Computed values

K2SCl4Br2 (space group I4/m, #87) by DFT-r2SCAN => volume per atom 27.4 A^3/atom
Sc2ZrAl5 (space group I4/mmm, #139) by DFT-r2SCAN => volume per atom 18.1 A^3/atom
ZrTi2N3 (space group P-62c, #190) by DFT-r2SCAN => volume per atom 11.7 A^3/atom
Ba9Bi2AsO3 (space group P-3m1, #164) by DFT-PBEsol => volume per atom 30.1 A^3/atom